Crystal	Symmetry	Case	Theory	Remark	Result
ordered Sr2AsBr0.5I0.5	R-3m, no. 166	-	PET-OMat-S (machine-learned potential)	-	single-crystal elastic constant C44 13.30 GPa; isotropic Poisson ratio (VRH) 0.247; speed of sound (longitudinal, polycrystalline) 3.327 km s⁻¹; transverse elastic wave velocity in the polycrystal 1.929 km s⁻¹; ΘD (elastic) 194.2 K
Ga2SSe2	Cm	-	TM	doubtful: the cell isn't fully relaxed	calculated smallest direct gap 1.015 eV
Fr2KLuI6	Fm-3m	-	LDA	-	volume 44.8 Å³/atom
AlVO4	C2/m	-	PBEsol	without LO-TO splitting	ω_max(Γ) 963 cm⁻¹
Co6TaV	Cmmm, no. 65	-	PBEsol+DMFT	-	maximum long-time d-shell magnetic moment in the paramagnetic phase 0.485 μ_B; largest equal-time local magnetic moment of any d shell 1.875 μ_B; m*/m_band 1.699
AsBiLu2O8	C2, no. 5	(001) biaxial strain, ε = +2.4%	HSE12	doubtful: the cells may differ in a second way, such as a distortion that only some of them made, so their differences needn't come from the stated change	calculated band-gap energy 3.52 eV
ordered GaP0.2As0.2Sb0.6	Imm2, no. 44	external pressure of 1 GPa	HSE06	-	calculated smallest direct gap 0.906 eV
FeTaF6	Fm-3m	+2% uniaxial strain along [001]	TM	-	total magnetic moment per atom 0.38 μ_B/atom
BrCl3Fr6H2	Cm, no. 8	-	r2SCAN	-	orientationally averaged electronic relative permittivity εr,∞ 2.620; directionally averaged long-wavelength refractive index 1.619
Zn4Te3Se	Amm2	-	BEEF-vdW	-	lowest ω_opt(Γ) (< 0 if imaginary) -25.28 cm⁻¹
ordered SrPdMnSi1.5Ge0.5	C2, no. 5	-	PET-OMat-S (machine-learned potential)	-	transverse elastic wave velocity in the polycrystal 3.002 km s⁻¹; ΘD (elastic) 377.5 K
Ag6Se6Te	R-3m, no. 166	-	r2SCAN	-	density of states within about 0.4 eV of the Fermi energy 0.414 states/eV per atom
AsCuO4Pb	P-1, no. 2	(001) biaxial strain, ε∥ = +1.5%, ε⊥ = 0	PBEsol	-	lowest ω_opt(Γ) (< 0 if imaginary) 45.08 cm⁻¹; orientationally averaged electronic relative permittivity εr,∞ 4.698; directionally averaged long-wavelength refractive index 2.168
CaAg4Sb2	R-3m	-	HSE06	-	volume 22.6 Å³/atom
ordered Cd0.8Zn0.2S0.2Te0.8	R3m, no. 160	-	PET-MAD-S 1.6 (machine-learned potential)	-	single-crystal elastic constant C44 12.77 GPa; isotropic Poisson ratio (VRH) 0.338; speed of sound (longitudinal, polycrystalline) 3.370 km s⁻¹; transverse elastic wave velocity in the polycrystal 1.667 km s⁻¹; ΘD (elastic) 175.9 K
Cd4Se5Sn	I4/mmm, no. 139	-	mBEEF	-	ΔHf -0.45 eV per atom